{"formula": "4H-SiC (P63mc) doped with magnesium to 1.3×10²¹ cm⁻³ (2.78% of the carbon sites)", "case": "periodic array of neutral dopants, site beside 4 Si (quasi-cubic), at the undoped r2SCAN lattice, site symmetry 1, no spin-orbit coupling", "xc": "TASK on r2SCAN geometries", "remark": "not checked against measurements; another form is close in energy, and other methods may prefer it; other states lie between the host-like edges", "calculated doped-supercell band gap (filled to empty bands, sampled k-points) [eV]": 0.739}